Calculated properties

Within ωB97X-D3(BJ), the pre-reactive complex for the protonolysis reaction RhCl(CO)2 + CH3CH2OH → Rh(CH3CH2O)(CO)2 + HCl in the gas phase (calculated as a singlet) is found to have a relative entropy at 298 K and 1 bar (vs. separated reactants) of -172.7 J/(mol K) and a total Hirshfeld charge of the reactant 1 fragment of -0.17 e.
the reactant-complex minimum on the gas-phase potential energy surface for the protolysis ZrCl4 + CH3C(O)OH → Zr(CH3C(O)O)Cl3 + HCl (calculated as a singlet) was studied in ωB97X-D3(BJ), where its relative entropy at 298 K and 1 bar (vs. separated reactants) equals -155.0 J/(mol K) and its total Hirshfeld charge of the reactant 1 fragment equals -0.21 e.
Within ωB97X-D3(BJ), the prereaction complex for the ligand exchange PtHF5(g) + BH3(g) → PtH2F4(g) + BH2F(g) (triplet state) (remark: a species has a lower, rearranged form) is found to have a relative entropy at 298 K and 1 bar (vs. separated reactants) of -133.2 J/(mol K).
Within ωB97X-D3(BJ), the entrance-channel complex of the gas-phase abstraction Nb(N(CH3)2)5 + OH ⟶ Nb(CH3NCH2)(N(CH3)2)4 + H2O (doublet state) is found to have a relative entropy at 298 K and 1 bar (vs. separated reactants) of -137.9 J/(mol K), a d(Nb–O) of the additional bond between the reactants of 2.00 Å, an order of the additional niobium-oxygen bond between the two reacting species from Mayer analysis of 1.06, a total Hirshfeld charge of the reactant 1 fragment of 0.24 e and a spin density summed over the first reactant's atoms of 1.00.
Within ωB97X-D3(BJ), the prereaction complex for the ligand exchange SiH2ClCH3(g) + BH3(g) → SiH3Cl(g) + BH2CH3(g) (calculated as a singlet) is found to have a relative entropy at 298 K and 1 bar (vs. separated reactants) of -137.6 J/(mol K), a d(Si–B) of the additional bond between the reactants of 2.15 Å, an order of the additional silicon-boron bond between the two reacting species from Mayer analysis of 0.37, a d(H–B) of the additional bond between the reactants of 1.29 Å, an order of the additional hydrogen-boron bond between the two reacting species from Mayer analysis of 0.45 and a total Hirshfeld charge of the reactant 1 fragment of 0.17 e.
Within ωB97X-D3(BJ), the reactant-complex minimum on the gas-phase potential energy surface for the protolysis PtF6 + CH3C(O)OH → Pt(CH3C(O)O)F5 + HF (triplet state) is found to have a relative entropy at 298 K and 1 bar (vs. separated reactants) of -136.7 J/(mol K), a total Hirshfeld charge of the reactant 1 fragment of -0.51 e and a spin density summed over the first reactant's atoms of 1.00.
Within ωB97X-D3(BJ), the reactant complex of the gas-phase abstraction Ti(CH3)Cl3 + CH3 → Ti(CH3)Cl2 + CH3Cl (doublet) is found to have a relative entropy at 298 K and 1 bar (vs. separated reactants) of -129.8 J/(mol K), a d(Ti–C) of the additional bond between the reactants of 2.84 Å, an order of the additional titanium-carbon bond between the two reacting species from Mayer analysis of 0.22, a total Hirshfeld charge of the reactant 1 fragment of -0.09 e and a spin density summed over the first reactant's atoms of 0.15.
an intermediate of the gas-phase ligand exchange Ta(CH3O)5 + SiH3N(CH3)2 → Ta(N(CH3)2)(CH3O)4 + SiH3OCH3 (singlet state, old and new bonds both present) was studied in ωB97X-D3(BJ), where its relative entropy at 298 K and 1 bar (vs. separated reactants) equals -228.4 J/(mol K) and its total Hirshfeld charge of the reactant 1 fragment equals 0.02 e.
the reactant complex of the gas-phase protolysis RhCl2I + HI → RhClI2 + HCl (triplet) was studied in ωB97X-D3(BJ), where its relative entropy at 298 K and 1 bar (vs. separated reactants) equals -136.3 J/(mol K), its total Hirshfeld charge of the reactant 1 fragment equals -0.27 e and its spin density summed over the first reactant's atoms equals 1.98.
Within ωB97X-D3(BJ), the prereaction complex for the ligand exchange TiHCl3(g) + AlH3(g) → TiH2Cl2(g) + AlH2Cl(g) (calculated as a singlet) is found to have a relative entropy at 298 K and 1 bar (vs. separated reactants) of -164.7 J/(mol K), a d(Ti–Al) of the additional bond between the reactants of 2.48 Å, an order of the additional titanium-aluminum bond between the two reacting species from Mayer analysis of 0.65, a d(Ti–H) of the additional bond between the reactants of 1.93 Å, an order of the additional titanium-hydrogen bond between the two reacting species from Mayer analysis of 0.36 and a d(H–Al) of the additional bond between the reactants of 1.66 Å.
Within ωB97X-D3(BJ), the reactant complex of the gas-phase insertion Ni(tmeda)Cl2 + SiCl2 → Ni(SiCl3)(tmeda)Cl (triplet; tmeda: tetramethylethylenediamine) is found to have a relative entropy at 298 K and 1 bar (vs. separated reactants) of -192.1 J/(mol K), a d(N–Si) of the additional bond between the reactants of 1.97 Å, an order of the additional nitrogen-silicon bond between the two reacting species from Mayer analysis of 0.68, a total Hirshfeld charge of the reactant 1 fragment of 0.00 e and a spin density summed over the first reactant's atoms of 1.86.
the reactant complex of the gas-phase ligand exchange SiH(N(CH3)2)3 + AlCl3 → SiCl(N(CH3)2)3 + AlHCl2 (singlet) was studied in ωB97X-D3(BJ), where its relative entropy at 298 K and 1 bar (vs. separated reactants) equals -194.8 J/(mol K), its d(N–Al) of the additional bond between the reactants equals 1.97 Å, its order of the additional nitrogen-aluminum bond between the two reacting species from Mayer analysis equals 0.64 and its total Hirshfeld charge of the reactant 1 fragment equals 0.33 e.
the reactant-side complex on the gas-phase abstraction pathway from Al(CH3)3 + Br to Al(CH2)(CH3)2 + HBr (doublet state) was studied in ωB97X-D3(BJ), where its relative entropy at 298 K and 1 bar (vs. separated reactants) equals -99.3 J/(mol K), its d(Al–Br) of the additional bond between the reactants equals 2.29 Å, its order of the additional aluminum-bromine bond between the two reacting species from Mayer analysis equals 1.06, its total Hirshfeld charge of the reactant 1 fragment equals 0.25 e and its spin density summed over the first reactant's atoms equals 0.96.
the reactant complex of the gas-phase abstraction Ir(Me-amd)(CO)2 + H → Ir(CH3NC(CH2)NCH3)(CO)2 + H2 (doublet; Me-amd: N,N'-dimethylacetamidinate) was studied in ωB97X-D3(BJ), where its relative entropy at 298 K and 1 bar (vs. separated reactants) equals -100.8 J/(mol K), its d(Ir–H) of the additional bond between the reactants equals 1.63 Å, its order of the additional iridium-hydrogen bond between the two reacting species from Mayer analysis equals 0.86, its total Hirshfeld charge of the reactant 1 fragment equals 0.07 e and its spin density summed over the first reactant's atoms equals 0.86.
the reactant complex of the gas-phase insertion TaH3Cp2 + SiCl2 → TaH2(SiHCl2)Cp2 (calculated as a singlet) was studied in ωB97X-D3(BJ), where its relative entropy at 298 K and 1 bar (vs. separated reactants) equals -167.0 J/(mol K) and its total Hirshfeld charge of the reactant 1 fragment equals 0.29 e.
Within ωB97X-D3(BJ), the reactant complex of the gas-phase protolysis WHCp2I + HI → WCp2I2 + H2 (calculated as a singlet) is found to have a relative entropy at 298 K and 1 bar (vs. separated reactants) of -138.5 J/(mol K) and a total Hirshfeld charge of the reactant 1 fragment of 0.04 e.
the reactant-side complex along the gas-phase abstraction path from ScCl3 + GeH3 to ScCl2 + GeH3Cl (doublet state) was studied in ωB97X-D3(BJ), where its relative entropy at 298 K and 1 bar (vs. separated reactants) equals -128.5 J/(mol K), its d(Sc–Ge) of the additional bond between the reactants equals 2.90 Å, its order of the additional scandium-germanium bond between the two reacting species from Mayer analysis equals 0.44, its total Hirshfeld charge of the reactant 1 fragment equals -0.24 e and its spin density summed over the first reactant's atoms equals 0.33.
the RC for the gas-phase protolysis ZnCl2 + (CH3)3CNH2 → Zn((CH3)3CNH)Cl + HCl (calculated as a singlet) was studied in ωB97X-D3(BJ), where its relative entropy at 298 K and 1 bar (vs. separated reactants) equals -142.0 J/(mol K) and its total Hirshfeld charge of the reactant 1 fragment equals -0.28 e.
the reactant complex of the gas-phase ligand exchange Hf(N(CH3)2)4 + Al(CH3)2Cl → Hf(N(CH3)2)3Cl + Al(N(CH3)2)(CH3)2 (calculated as a singlet) was studied in ωB97X-D3(BJ), where its relative entropy at 298 K and 1 bar (vs. separated reactants) equals -233.5 J/(mol K), its d(Hf–C) of the additional bond between the reactants equals 2.80 Å, its order of the additional hafnium-carbon bond between the two reacting species from Mayer analysis equals 0.24 and its total Hirshfeld charge of the reactant 1 fragment equals 0.18 e.
the product complex of the gas-phase ligand exchange AlH(CH3)2 + Al(N(CH3)2)3 → Al(N(CH3)2)(CH3)2 + AlH(N(CH3)2)2 (calculated as a singlet) was studied in ωB97X-D3(BJ), where its relative entropy at 298 K and 1 bar (vs. separated reactants) equals -213.0 J/(mol K), its d(Al–N) of the additional bond between the reactants equals 1.96 Å, its order of the additional aluminum-nitrogen bond between the two reacting species from Mayer analysis equals 0.62 and its total Hirshfeld charge of the reactant 1 fragment equals -0.16 e.
Within ωB97X-D3(BJ), the reactant complex of the gas-phase ligand exchange Mo(CH2CHCH2)Cp(CO)2 + Al(CH3)2Cl → MoCpCl(CO)2 + Al(CH2CHCH2)(CH3)2 (calculated as a singlet) is found to have a relative entropy at 298 K and 1 bar (vs. separated reactants) of -181.5 J/(mol K), a d(O–Al) of the additional bond between the reactants of 2.00 Å, an order of the additional oxygen-aluminum bond between the two reacting species from Mayer analysis of 0.42 and a total Hirshfeld charge of the reactant 1 fragment of 0.26 e.
the reactant complex of the gas-phase insertion WH2Cp2 + GeH2 → WH(GeH3)Cp2 (calculated as a singlet) was studied in ωB97X-D3(BJ), where its relative entropy at 298 K and 1 bar (vs. separated reactants) equals -152.4 J/(mol K) and its total Hirshfeld charge of the reactant 1 fragment equals 0.33 e.
Within ωB97X-D3(BJ), an intermediate of the gas-phase reaction CoCp(CO) + Si(OH)3(Si(OH)3) → Co(Si(OH)3)2Cp(CO) (triplet, with both the old and the new bonds; second reactant: a molecular model of an oxygen vacancy, which is an Si-Si bond; surface modeled: silica) is found to have a relative entropy at 298 K and 1 bar (vs. separated reactants) of -193.7 J/(mol K), a d(Co–O) of the additional bond between the reactants of 2.41 Å, an order of the additional cobalt-oxygen bond between the two reacting species from Mayer analysis of 0.19, a total Hirshfeld charge of the reactant 1 fragment of 0.01 e and a spin density summed over the first reactant's atoms of 1.91.
Within ωB97X-D3(BJ), the product complex of the gas-phase ligand exchange Nb((CH3)3CN)(N(CH3)2)3 + SiH2I2 → Nb((CH3)3CN)(N(CH3)2)2I + SiH2IN(CH3)2 (calculated as a singlet) is found to have a relative entropy at 298 K and 1 bar (vs. separated reactants) of -229.0 J/(mol K), a d(N–Si) of the additional bond between the reactants of 1.96 Å, an order of the additional nitrogen-silicon bond between the two reacting species from Mayer analysis of 0.57 and a total Hirshfeld charge of the reactant 1 fragment of 0.43 e.
Within ωB97X-D3(BJ), the product complex of the gas-phase silylation NbCp(CO)4 + SiH4 → Nb(SiH3)(CO)4 + CpH (calculated as a singlet) is found to have a relative entropy at 298 K and 1 bar (vs. separated reactants) of -145.9 J/(mol K) and a total Hirshfeld charge of the reactant 1 fragment of 0.12 e.
Within ωB97X-D3(BJ), the reactant complex of the gas-phase abstraction Cu(iPr-amd) + O → Cu(CH3CH(CH2)NC(CH3)NCH(CH3)CH3) + OH (triplet; iPr-amd: N,N'-diisopropylacetamidinate) is found to have a relative entropy at 298 K and 1 bar (vs. separated reactants) of -110.9 J/(mol K), a d(Cu–O) of the additional bond between the reactants of 1.76 Å, an order of the additional copper-oxygen bond between the two reacting species from Mayer analysis of 1.12, a total Hirshfeld charge of the reactant 1 fragment of 0.36 e and a spin density summed over the first reactant's atoms of 0.86.
Within ωB97X-D3(BJ), the reactant complex of the gas-phase abstraction Rh(EtCp)(cod) + OH → Rh(cyclo[C(CHCH3)CHCHCHCH])(cod) + H2O (doublet; cod: 1,5-cyclooctadiene) is found to have a relative entropy at 298 K and 1 bar (vs. separated reactants) of -135.9 J/(mol K), a d(Rh–O) of the additional bond between the reactants of 2.25 Å, an order of the additional rhodium-oxygen bond between the two reacting species from Mayer analysis of 0.66, a total Hirshfeld charge of the reactant 1 fragment of 0.35 e and a spin density summed over the first reactant's atoms of 0.75.
the reactant complex of the gas-phase protolysis TaH3Cp2 + HCl → TaH2Cp2Cl + H2 (singlet) was studied in ωB97X-D3(BJ), where its relative entropy at 298 K and 1 bar (vs. separated reactants) equals -129.8 J/(mol K) and its total Hirshfeld charge of the reactant 1 fragment equals 0.08 e.
the post-reaction complex of the silylation IrCl3 + SiHCl3 → Ir(SiCl3)Cl2 + HCl in the gas phase (triplet state) was studied in ωB97X-D3(BJ), where its relative entropy at 298 K and 1 bar (vs. separated reactants) equals -152.6 J/(mol K), its total Hirshfeld charge of the reactant 1 fragment equals -0.10 e and its spin density summed over the first reactant's atoms equals 2.00.
the prereaction complex for the ligand exchange MoH(O)2Br(g) + AlH3(g) → MoH2(O)2(g) + AlH2Br(g) (calculated as a singlet) was studied in ωB97X-D3(BJ), where its relative entropy at 298 K and 1 bar (vs. separated reactants) equals -151.5 J/(mol K), its d(Mo–Al) of the additional bond between the reactants equals 2.81 Å, its order of the additional molybdenum-aluminum bond between the two reacting species from Mayer analysis equals 0.23, its d(O–Al) of the additional bond between the reactants equals 1.92 Å, its order of the additional oxygen-aluminum bond between the two reacting species from Mayer analysis equals 0.57 and its total Hirshfeld charge of the reactant 1 fragment equals 0.07 e.
the exit-channel complex of the protolysis TaH3I2(g) + H2(g) → TaH4I(g) + HI(g) (calculated as a singlet) was studied in ωB97X-D3(BJ), where its relative entropy at 298 K and 1 bar (vs. separated reactants) equals -112.1 J/(mol K) and its total Hirshfeld charge of the reactant 1 fragment equals 0.07 e.
the pre-reactive complex for the protonolysis reaction MoOCl4 + CH3SH → MoO(CH3S)Cl3 + HCl in the gas phase (calculated as a singlet) was studied in ωB97X-D3(BJ), where its relative entropy at 298 K and 1 bar (vs. separated reactants) equals -153.7 J/(mol K) and its total Hirshfeld charge of the reactant 1 fragment equals -0.15 e.